PBEsol on HSE06 geometries predicts that the F_O-F_O associate in alpha-quartz silicon dioxide (charge +1, spin 1/2, about C1 symmetry, nucleus: O with 2 Si at 1.59 to 1.63 Å, 1.59 Å from the atom with the most spin, the higher in isotropic coupling's size of 2 such) (remark: this charge is never the stable one) has an isotropic ¹⁷O hyperfine coupling a of -45.0 MHz, an axial ¹⁷O hyperfine coupling b (A∥ = a + 2b) of -13.9 MHz, a quadrupole coupling eQVzz/h of ¹⁷O of -4.72 MHz and a net spin on the atom (in its Voronoi cell) of 0.088 electrons.
DD-PBE0 on HSE06 geometries predicts that the point defect Mo_Hf in monoclinic hafnia (charge -3, spin 1/2, about C1 symmetry, nucleus: O with 2 Hf at 1.99 to 2.08 Å and 1 Mo at 2.21 Å, 2.21 Å from the atom with the most spin) (remark: this charge is never the stable one) has an isotropic ¹⁷O hyperfine coupling a of 2.71 MHz, an axial ¹⁷O hyperfine coupling b (A∥ = a + 2b) of -1.22 MHz, a quadrupole coupling eQVzz/h of ¹⁷O of -1.85 MHz and a net spin on the atom (in its Voronoi cell) of 0.018 electrons.